* an isolated pair of neutral Cs and Tl atoms, lowest electronic state found, head-on collision, by centre-of-mass energy: scalar-relativistic Hartree-Fock (remark: not checked against measurements; lacks spin-orbit coupling, which matters here) minimum internuclear distance at a collision energy of 1 eV 2.770 angstrom, minimum internuclear distance at a collision energy of 3 eV 2.441 angstrom, minimum internuclear distance at a collision energy of 10 eV 2.043 angstrom, minimum internuclear distance at a collision energy of 30 eV 1.686 angstrom, minimum internuclear distance at a collision energy of 100 eV 1.336 angstrom
* neutral Mg atom interacting with a neutral Cl atom in vacuum, collision: head-on, energy: CM frame, electronic state: lowest found: scalar-relativistic r2SCAN (remark: not checked against measurements) minimum internuclear distance at a collision energy of 1 eV 1.631 angstrom, minimum internuclear distance at a collision energy of 3 eV 1.559 angstrom, minimum internuclear distance at a collision energy of 10 eV 1.402 angstrom, minimum internuclear distance at a collision energy of 30 eV 1.171 angstrom, minimum internuclear distance at a collision energy of 100 eV 0.846 angstrom, minimum internuclear distance at a collision energy of 300 eV 0.609 angstrom
* an isolated pair of neutral N and Ca atoms, lowest electronic state found, head-on collision, by centre-of-mass energy: scalar-relativistic Hartree-Fock (remark: not checked against measurements) minimum internuclear distance at a collision energy of 3 eV 1.630 angstrom, minimum internuclear distance at a collision energy of 10 eV 1.259 angstrom, minimum internuclear distance at a collision energy of 30 eV 0.978 angstrom, minimum internuclear distance at a collision energy of 100 eV 0.742 angstrom, minimum internuclear distance at a collision energy of 1000 eV 0.3391 angstrom, minimum internuclear distance at a collision energy of 3000 eV 0.2062 angstrom
* neutral P atom interacting with a neutral La atom in vacuum, collision: head-on, energy: CM frame, electronic state: lowest found: scalar-relativistic ωB97M-V (remark: not checked against measurements) minimum internuclear distance at a collision energy of 1000 eV 0.573 angstrom, minimum internuclear distance at a collision energy of 3000 eV 0.3871 angstrom
* an isolated pair of neutral Ar and I atoms, lowest electronic state found, head-on collision, by centre-of-mass energy: scalar-relativistic LDA (remark: not checked against measurements) minimum internuclear distance at a collision energy of 1000 eV 0.598 angstrom, minimum internuclear distance at a collision energy of 3000 eV 0.404 angstrom
* an isolated pair of neutral Cu and Pt atoms, lowest electronic state found, head-on collision, by centre-of-mass energy: scalar-relativistic CCSD(T) (remark: not checked against measurements; lacks spin-orbit coupling, which matters here; less sure, as one determinant describes the pair poorly) minimum internuclear distance at a collision energy of 30 eV 1.353 angstrom
* an isolated pair of neutral Ga and Kr atoms, lowest electronic state found, head-on collision, by centre-of-mass energy: scalar-relativistic r2SCAN (remark: not checked against measurements) minimum internuclear distance at a collision energy of 1000 eV 0.603 angstrom, minimum internuclear distance at a collision energy of 3000 eV 0.4187 angstrom
* neutral K atom interacting with a neutral Sr atom in vacuum, collision: head-on, energy: CM frame, electronic state: lowest found: scalar-relativistic ωB97M-V (remark: not checked against measurements) minimum internuclear distance at a collision energy of 1000 eV 0.550 angstrom, minimum internuclear distance at a collision energy of 3000 eV 0.3767 angstrom